First-principles data

DFT (r2SCAN) run on CaAl2TeO6 (space group C2/c) finished: electron DOS effective mass = 4.9 m0, effective density of states in the conduction band at room temperature = 2.7e+20 cm^-3, gap to the next-higher conduction band = 0.36 eV, hole effective mass mp* = 3.3 m0, density of states effective mass of holes = 5.0 m0, 300 K effective density of valence-band states NV = 2.8e+20 cm^-3